With the study of a defect (r2SCAN, against HSE06's band edges, with one trapped carrier's self-interaction removed), we obtain for Li_i in scheelite-type BaMoO4 in I41/a a defect's formation energy in mid-gap, under the growth that favours it of -0.52 eV and an interstitial's formation energy in mid-gap, from its element of -2.04 eV. Calculations on a neutral O vacancy in NaCa9Ti9TaSi10O50 in P1 with r2SCAN+U yield a change of the net moment by a vacancy of 0.00 μB. With DFT-r2SCAN, we obtain for ordered Ga0.25Al1.75O3 in R-3 a density of 4.33 g/cm³, an energy above competing phases of 8 meV/atom and a cohesive energy of 6.25 eV/atom. Calculations on B3 CaSe with r2SCAN+rVV10 yield a volume of 34.8 Å³ per atom. With r2SCAN+D4, we obtain for the (0001) facet of TbBiSe3 in R3m a surface energy of 0.16 J/m². Calculations on C_i in ordered Cd0.25Zn0.75Te in P-43m with r2SCAN+rVV10 yield a volume that one added C atom takes up of 5.3 Å³ and a change of the cell's net moment with one C atom added of 0.00 μB. With DFT-r2SCAN, we obtain for Pt5ZnAl2 in Cmmm a volume of 14.5 Å³ per atom. Calculations on MnFeGa in Pnma with DFT-r2SCAN yield an energy of formation of -0.16 eV per atom. Calculations on the (110) facet of PtBiSb in P213 with DFT-r2SCAN yield a work function of 4.42 eV. With DFT-PBEsol, we obtain for Fe3GaSi2 in P6/mmm a volume of 13.0 Å³ per atom. With the study of adsorption in HSE06+D4 (starting from r2SCAN's structures), we obtain for the (01-11) facet of VMoC in P3m1 an adsorption energy of H by HSE06+D4 of -1.34 eV, an adsorption energy of N by HSE06+D4 of -2.07 eV and an adsorption energy of H less that of N by HSE06+D4 of 0.73 eV. With DFT-HSE06, we obtain for Y7Cu3Te12 in P1 a theoretical least direct gap of 1.77 eV.